compound  theory  remark  r‡(H–H), breaking bond [Å]  magnitude of the imaginary vibrational wavenumber at the saddle point, slab kept rigid [cm^-1]  Q_ads^TS (Bader, net) [e]
the reaction H2* → 2 H* on Ru(0001)  rev-vdW-DF2  it probably has a faster way to split  1.18  768  -0.12